DFT results

r2SCAN+U+rVV10 run on FeBr2 (#12) (remark: elastically unstable) finished: elastic constant (C46) = -5.0 GPa